First-principles data

- NaBiF₆ (space group No. 148), point defect Ba_Na, 1 out of 4: r2SCAN+D3(BJ) maximum atom-resolved spin moment 0.056 μ_B
- CuSn₄ (space group No. 125), (1 0 0) face, 9.4 Å thin film: hybrid DFT (HSE06) work function 4.3 eV
- TiFe₂Co₅ (space group No. 139), (1 0 0) face, 3.9 Å thin film: DFT (r2SCAN) (remark: doubtful) magnetic moment per atom 1.6 μ_B/atom
- In₁₅FeSe₁₆ (space group No. 156): HSE06+D3(BJ) theoretical largest gap near EF 0.475 eV, theoretical energy of the lowest unoccupied state relative to the highest occupied state 0.475 eV, maximum atom-resolved spin moment 3.729 μ_B